Computed values

At the r²SCAN level, the (111) surface of SrI2 (space group Fm-3m) shows a surface energy of 0.1 J/m2.

At the r²SCAN level, Sr2NiGa5Si (space group Cmcm) shows a volume of 20 Å³/atom.